Nb$_{2}$CN [P6$_{3}$/mmc], (11$\bar{2}$0) facet, 4.7 Å film by SevenNet-0 (machine-learned potential) → surface energy 2.00 J/m²
MgZr$_{3}$Pt$_{2}$PdIn$_{2}$ [Amm2], (010) facet, 6.5 Å film by DFT (PBEsol) → surface energy 1.84 J/m²
NbPt [Pmma], (100) surface, 9.2 Å film by GAM (remark: doubtful: it includes the strain energy of another functional's geometry) → surface energy 2.27 J/m²
RbKMgH4 [I4mm], (100) surface, 4.1 Å film by r²SCAN+rVV10 → surface energy 0.39 J/m²
MnFe$_{2}$Al$_{3}$ intermetallic [P4/mmm], (101) facet, 10.8 Å film by PET-OMat-S (machine-learned potential) → surface energy 2.08 J/m²
Mg$_{2}$Y$_{2}$Cu intermetallic [Ibam], (110) facet, 11.5 Å film by SevenNet-0 (machine-learned potential) → surface energy 0.58 J/m²
BaPt2Al2 [P4/nmm], (100) surface, 4.4 Å film by HSE03+SOC (remark: doubtful: it includes the strain energy of another functional's geometry) → surface energy 0.80 J/m²
La2RhGa [P21/m], (010) surface, 3.9 Å film by DFT (PBEsol) → surface energy 0.99 J/m²
Cu2HgGeSSe3 [Cm], (010) surface, 12.1 Å film by HSE06 hybrid DFT (remark: doubtful: it includes the strain energy of another functional's geometry) → surface energy 0.39 J/m²
ZrNbNO$_{3}$ [P2$_{1}$], (100) facet, 10.0 Å film by LDA (VWN) (remark: doubtful: it includes the strain energy of another functional's geometry) → surface energy 1.49 J/m²
SrZn$_{3}$ intermetallic [C2/m], (100) facet, 6.1 Å film by r²SCAN+rVV10 → surface energy 0.77 J/m²
Fe$_{7}$Ga$_{3}$ intermetallic [C2/m], (100) facet, 12.7 Å film by BEEF-vdW (remark: doubtful: it includes the strain energy of another functional's geometry) → surface energy 1.74 J/m²
K$_{2}$PbSeTe [P2$_{1}$/m], (010) facet, 13.5 Å film by PBEsol+D3(BJ) (remark: doubtful: it includes the strain energy of another functional's geometry) → surface energy 0.37 J/m²
MgCd3SeTe3 [P3m1], (11-20) surface, 4.5 Å film by DFT-LDA (remark: doubtful: it includes the strain energy of another functional's geometry) → surface energy 0.35 J/m²
titanium molybdenum carbide Ti$_{3}$MoC$_{4}$ [C2/m], (010) facet, 4.6 Å film by PET-OMat-S (machine-learned potential) → surface energy 3.27 J/m²
magnesium cadmium oxide MgCd$_{4}$O$_{5}$ [I4/m], (001) facet, 4.6 Å film by HSE12 (remark: doubtful: it includes the strain energy of another functional's geometry) → surface energy 0.67 J/m²